Task: estimate the r2SCAN result for Fe₂PtO (C2, no. 5).
Answer: bulk modulus B0 143 GPa

Task: estimate the r2SCAN result for CaAl₂C₂ (P-3m1, no. 164).
Answer: bulk modulus B0 132 GPa

Q: What does r2SCAN+U give for Mg₃₀CoCrO₃₂ (P4/mmm, no. 123)?
A: The electron mass m* in the basal (ab) plane is 30 m_0.

Q: What does r2SCAN give for CrNiPt₆ (P4/mmm, no. 123)?
A: The maximum integrated spin magnetization within an atomic sphere is 3.14 μ_B.

Task: estimate the r2SCAN result for Ca2AgIn (P4/mmm).
Answer: unscreened Drude plasma energy 5.68 eV, lowest volume plasmon energy Ep 10.49 eV, −ε1/ε2 at 633 nm 0.57, opaque-surface solar absorptance α_sol 34 %, visible light transmittance of a 10 nm film 45 % and hyperbolic bandwidth 0.00 eV

Q: What does r2SCAN+rVV10 give for C10H11NO3S (P-1)?
A: The electron DOS mass mde is 3.2 m_0, the conduction-band effective DOS at 300 K is 1.4e+20 per cm³, the energy separation between the two lowest conduction bands is 0.35 eV, the effective mass (holes) is 21 m_0, the mdh* is 12 m_0 and the hole effective density of states (Nv) at 300 K is 1e+21 per cm³.

Q: What does r2SCAN give for Ti3CPN (P-3m1)?
A: The unscreened Drude plasma energy is 2.57 eV, the smallest principal Drude plasma energy ħω_p is 2.39 eV, the lowest volume plasmon energy Ep is 21.82 eV, the −ε1/ε2 at 633 nm is 0.28, the opaque-surface solar absorptance α_sol is 39 % and the visible light transmittance of a 10 nm film is 26 %.

Q: What does r2SCAN give for LuCrB₄ (Pbam, no. 55)?
A: The bulk modulus B0 is 212 GPa.

Task: estimate the r2SCAN shifted to the HSE06 gap result for Sr2InTaO6 (I4/m).
Answer: refractive index for 589 nm light polarised normal to the c axis 2.00 and refractive index along the c axis at 589 nm 2.01

Task: estimate the r2SCAN+rVV10 result for Sr3InN (Pm-3m).
Answer: reflectance trough wavelength 500 nm and R at the reflectance dip 22 %

Task: estimate the r2SCAN result for CuNiCoS₄ (Imma, no. 74).
Answer: CIELAB lightness L* 74, a* value -3, CIE 1976 b* coordinate -1 and chroma C* 3

Task: estimate the r2SCAN result for CdAu2O4 (I41/a).
Answer: n(Cd 4d) per atom summed over filled states 9.9, barycentre of the filled part of the Cd 4d band referenced to the valence band edge Ev -6.67 eV, n(Au 5d) per atom summed over filled states 8.8, barycentre of the filled part of the Au 5d band referenced to the valence band edge Ev -4.15 eV, n(O 2p) per atom summed over filled states 5.0 and barycentre of the filled part of the O 2p band referenced to the valence band edge Ev -3.29 eV

Q: What does r2SCAN give for Ru3Pt2 (C2/m)?
A: The Bader partial charge averaged over Ru sites is 0.26 e and the Bader partial charge averaged over Pt sites is -0.39 e.

Q: What does r2SCAN give for Sr₂Cu₄BiSb₃ (P-4m2, no. 115)?
A: The ΔHf is -0.47 eV atom⁻¹.

Task: estimate the r2SCAN result for Ni3Pd4 (C2/m).
Answer: n(Ni 3d) per atom summed over filled states 8.7, nickel 3d band centre (filled states only, Fermi level at zero) -2.04 eV, n(Pd 4d) per atom summed over filled states 9.3 and palladium 4d band centre (filled states only, Fermi level at zero) -3.05 eV

Q: What does r2SCAN give for ScHfCo₂ (P4/mmm, no. 123)?
A: The magnetic moment on the scandium atom is -0.30 μ_B, the magnetic moment on the hafnium atom is -0.25 μ_B and the magnetic moment on the cobalt atom is 1.23 μ_B.